Computed values

1. Li5CoF8 (No. 65): r2SCAN+U electron mass (along c) 14 m_e, electron mass (along a) 14 m_e, electron mass (along b) 25 m_e
2. Y3BeCrS7 (No. 173): r2SCAN electron mass (in the ab plane) 9.7 m_e, electron mass (along c) 1.4 m_e
3. Rb2KBi (P63/mmc): r2SCAN+rVV10 electron mass (in the ab plane) 0.14 m_e, electron mass (along c) 0.10 m_e
4. RbPSe2S (No. 71): r2SCAN+rVV10 electron mass (along a) 0.53 m_e, electron mass (along c) 0.63 m_e, electron mass (along b) 3.5 m_e
5. C2H10O3S (No. 14): r2SCAN+rVV10 electron mass (along b) 2.2 m_e, electron mass (at 4° from a) 2.5 m_e, electron mass (at 4° from the normal to the ab plane) 3.6 m_e
6. Na2Hf(BO3)2 (No. 148): r2SCAN electron mass (in the ab plane) 0.94 m_e, electron mass (along c) 0.49 m_e
7. MnAl2I2Cl6 (No. 12): r2SCAN+U+rVV10 electron mass (at 24° from [101]) 50 m_e
8. C24H12Cl4O8S8 (No. 12): r2SCAN+rVV10 electron mass (at 6° from a) 1.4 m_e, electron mass (along b) 1.6 m_e, electron mass (at 6° from the normal to the ab plane) 7.1 m_e